Computed values

LAK + Boltzmann transport with a constant mean free path predicts that monoclinic B2 Ni3 Zn1 (space group C2/m) (crystal structure from r²SCAN, cell edges b, c, a in order of increasing length) (remark: not checked against measurements) has a transverse orbital magnetoresistance ratio averaged over three axes for field times mean free path of 100 T nm of 1.2 %, a transverse orbital magnetoresistance ratio averaged over three axes for field times mean free path of 1000 T nm of 36 %, an orbital Δρ∥/ρ0 averaged over three axes at Bℓ = 100 T·nm of 0.69 % and an orbital Δρ∥/ρ0 averaged over three axes at Bℓ = 1000 T·nm of 19 %.